3C-SiC (F-43m) with Te on 3.12% of the C sites (1.5×10²¹ cm⁻³), periodic array of neutral dopants, at the undoped r2SCAN lattice, no spin-orbit coupling by TASK on r²SCAN geometries (remark: not checked against measurements) -> Fermi energy above the conduction band edge for jellium doping of the pure host to the same electron density 1.041 eV